gas-phase fragmentation [HfCl(OH)]⁺ → [HfCl]⁺ + OH by ωB97M-V//ωB97X-D3(BJ) (remark: not checked against measurements; spin-contaminated) → dissociation energy at 0 K 5.57 eV
breakup of the free negative ion CoClBr2⁻ into CoBr2 and Cl⁻ fragments by ωB97M-V//ωB97X-D3(BJ) (remark: not checked against measurements) → dissociation energy at 0 K 2.72 eV
breakup of the free negative ion CdF2⁻ into CdF and F⁻ fragments by ωB97M-V//ωB97X-D3(BJ) (remark: not checked against measurements) → dissociation energy at 0 K 2.48 eV
gas-phase dissociation MoCpMe(CO)3⁺ → MoCpMe(CO)2 + CO⁺ by ωB97M-V//ωB97X-D3(BJ) (remark: not checked against measurements) → dissociation energy at 0 K 8.47 eV
breakup of the free negative ion SO2Cl2⁻ into SO2Cl and Cl⁻ fragments by ωB97M-V//ωB97X-D3(BJ) (remark: not checked against measurements) → dissociation energy at 0 K 1.72 eV
the gas-phase dissociation RuMe(CO)2⁺ → RuMe(CO) + CO⁺ by ωB97M-V//ωB97X-D3(BJ) (remark: not checked against measurements) → dissociation energy at 0 K 8.62 eV
WO2I⁻(g) → WOI⁻(g) + O(g) by ωB97M-V//ωB97X-D3(BJ) (remark: not checked against measurements; spin-contaminated; a ground state's spin is unsure) → dissociation energy at 0 K 7.61 eV
loss of Cl⁺ from gas-phase HfCl2I⁺ leaving neutral HfClI by ωB97M-V//ωB97X-D3(BJ) (remark: not checked against measurements; spin-contaminated) → dissociation energy at 0 K 10.41 eV
gas-phase dissociation GeH2(vinyl)⁺ → GeH2 + C2H3⁺ by ωB97M-V//ωB97X-D3(BJ) (remark: not checked against measurements) → dissociation energy at 0 K 3.86 eV
the gas-phase dissociation GaMe2(OSiMe3)⁺ → GaMe2⁺ + OSiMe3 by ωB97M-V//ωB97X-D3(BJ) (remark: not checked against measurements) → dissociation energy at 0 K 2.02 eV
gas-phase dissociation Ni(CO)2(CNMe)⁻ → Ni(CO)(CNMe)⁻ + CO, CNMe: methyl isocyanide by ωB97M-V//ωB97X-D3(BJ) (remark: not checked against measurements; the double hybrid and the other functionals disagree) → dissociation energy at 0 K 1.35 eV
gas-phase dissociation ZnMe2(py)⁺ → ZnMe(py)⁺ + CH3, py: pyridine by ωB97M-V//ωB97X-D3(BJ) (remark: not checked against measurements) → dissociation energy at 0 K 0.33 eV
the gas-phase dissociation Ge(OH)(dmap)⁻ (rearranged) → Ge(dmap) + OH⁻, dmap: 1-dimethylamino-2-propoxo by ωB97M-V//ωB97X-D3(BJ) (remark: not checked against measurements; the ion is at best metastable; a dipole-bound anion wouldn't show in this basis) → dissociation energy at 0 K 2.39 eV
breakup of the free negative ion SeHBr⁻ into SeBr and H⁻ fragments by ωB97M-V//ωB97X-D3(BJ) (remark: not checked against measurements) → dissociation energy at 0 K 4.02 eV
breakup of the free negative ion POBr3⁻ into PBr3 and O⁻ fragments by ωB97M-V//ωB97X-D3(BJ) (remark: not checked against measurements) → dissociation energy at 0 K 5.81 eV
gas-phase dissociation SnMe3Br⁻ → SnMe2Br + CH3⁻ by ωB97M-V//ωB97X-D3(BJ) (remark: not checked against measurements) → dissociation energy at 0 K 3.20 eV
bond cleavage in isolated Ru(CO)4(PF3)⁻ giving Ru(CO)3(PF3)⁻ + CO by ωB97M-V//ωB97X-D3(BJ) (remark: not checked against measurements) → dissociation energy at 0 K 0.12 eV
the gas-phase dissociation IrCp(chd)⁺ → Ir(chd)⁺ + Cp, chd: 1,3-cyclohexadiene by ωB97M-V//ωB97X-D3(BJ) (remark: not checked against measurements) → dissociation energy at 0 K 4.81 eV
the gas-phase dissociation RhCl(NH2)⁺ → Rh(NH2)⁺ + Cl by ωB97M-V//ωB97X-D3(BJ) (remark: not checked against measurements) → dissociation energy at 0 K 2.09 eV
the gas-phase dissociation WCl4Br⁻ → WCl3Br + Cl⁻ by ωB97M-V//ωB97X-D3(BJ) (remark: not checked against measurements) → dissociation energy at 0 K 2.67 eV
breakup of the free negative ion RuF2(CO)2⁻ into RuF(CO)2 and F⁻ fragments by ωB97M-V//ωB97X-D3(BJ) (remark: not checked against measurements) → dissociation energy at 0 K 3.22 eV
the gas-phase dissociation CClBr2⁺ → CClBr⁺ + Br by ωB97M-V//ωB97X-D3(BJ) (remark: not checked against measurements) → dissociation energy at 0 K 3.30 eV
AsHI⁻(g) → AsI⁻(g) + H(g) by ωB97M-V//ωB97X-D3(BJ) (remark: not checked against measurements) → dissociation energy at 0 K 2.95 eV
gas-phase dissociation GaF3(thf)⁺ (in loosely held pieces) → GaF3 + THF⁺, thf: tetrahydrofuran by ωB97M-V//ωB97X-D3(BJ) (remark: not checked against measurements) → dissociation energy at 0 K 0.33 eV